Computed values

clean (0001) surface of ruthenium, surface Ru atom (bonded to 9 Ru, and to Br of the adsorbate; level with the adsorbate-free surface's top heavy atom; one of 3 alike) beside intact adsorbed SiBr4, coverage 0.99 per nm² by r2SCAN+rVV10 (remark: at best metastable, as a reacted form is lower) → d_min(Ru–Ru) 2.58 angstrom, d_max(Ru–Ru) 2.76 angstrom, r(Ru_surf–Br_ads) 2.62 angstrom